Calculated properties

* Ag$_{2}$Au (No. 8), neutral Ag vacancy (VAg) (site 2 of 8), supercell of 36 atoms: DFT-LDA (remark: doubtful) mean density of states in a window of roughly ±0.4 eV centred on E$_{F}$ 0.246 states/eV per atom
* PdTeSe (No. 156), substitutional I impurity at the Te site (ITe), with 25% iodine: PW91 mean density of states in a window of roughly ±0.4 eV centred on E$_{F}$ 0.481 states/eV per atom
* Ru2Fe2PdNi3 (P4mm), Ag substituting for Ni (site 2 of 3), 8.33% Ag: GGA-PBE mean density of states in a window of roughly ±0.4 eV centred on E$_{F}$ 1.260 states/eV per atom, near-E$_{F}$ spin polarization -19.86 %, net spin magnetic moment per cell 33.16 Bohr magnetons, maximum local spin moment 2.874 Bohr magnetons
* NbTi$_{2}$CN$_{2}$ (No. 164): GGA-PBE mean density of states in a window of roughly ±0.4 eV centred on E$_{F}$ 0.384 states/eV per atom, modulus of rigidity (Hill average) 175.6 GPa, aggregate Young's modulus Y (VRH) 435.4 GPa, elastic stiffness c11 500.2 GPa, elastic stiffness c12 143.4 GPa, elastic stiffness c13 186.5 GPa
* Si$_{2}$CGe (No. 160), substitutional Al impurity at the Si site (AlSi) (3-fold site), 1 out of 14: revPBE mean density of states in a window of roughly ±0.4 eV centred on E$_{F}$ 0.181 states/eV per atom
* Hf5TiN6 (P4/mmm), Zr substituting for Hf (site 1 of 3), 20% Zr: r²SCAN mean density of states in a window of roughly ±0.4 eV centred on E$_{F}$ 0.326 states/eV per atom
* AgMg$_{14}$Sb (No. 187), neutral Mg interstitial (Mg$_\text{i}$), supercell of 32 atoms: GGA-PBEsol mean density of states in a window of roughly ±0.4 eV centred on E$_{F}$ 0.383 states/eV per atom
* Ta$_{2}$VScO$_{8}$ (No. 44): RPBE (remark: doubtful) mean density of states in a window of roughly ±0.4 eV centred on E$_{F}$ 0.261 states/eV per atom, near-E$_{F}$ spin polarization 99.66 %
* MoNbN$_{2}$ (No. 187), substitutional Ta impurity at the Nb site (TaNb), 1 out of 8: r²SCAN mean density of states in a window of roughly ±0.4 eV centred on E$_{F}$ 0.400 states/eV per atom
* NbZrO$_{4}$ (No. 115): GGA-PBE (remark: doubtful) mean density of states in a window of roughly ±0.4 eV centred on E$_{F}$ 0.506 states/eV per atom
* Nb$_{4}$CN$_{3}$ (No. 65): GGA-PBE mean density of states in a window of roughly ±0.4 eV centred on E$_{F}$ 0.413 states/eV per atom
* Al$_{4}$Ba (No. 139), substitutional K impurity at the Ba site (KBa), 1 out of 5: GGA-PBE mean density of states in a window of roughly ±0.4 eV centred on E$_{F}$ 0.275 states/eV per atom
* Sn$_{3}$Ge$_{5}$ (No. 215): GGA-PBEsol mean density of states in a window of roughly ±0.4 eV centred on E$_{F}$ 0.077 states/eV per atom
* Ni4AuCuSn2 (R-3m), Al substituting for Ni (next to 3 Au, 1 Cu, 6 Ni and 4 Sn), 1 in 16: r²SCAN mean density of states in a window of roughly ±0.4 eV centred on E$_{F}$ 0.466 states/eV per atom
* Al$_{3}$Cu$_{2}$Ni (No. 10), neutral antisite Cu on the Ni sublattice (CuNi), supercell of 24 atoms: GGA-PBE mean density of states in a window of roughly ±0.4 eV centred on E$_{F}$ 0.231 states/eV per atom
* TiZrSi$_{4}$ (No. 22), neutral Si vacancy (VSi) (next to 9 Si, 2 Ti and 3 Zr), supercell of 36 atoms: r²SCAN mean density of states in a window of roughly ±0.4 eV centred on E$_{F}$ 0.399 states/eV per atom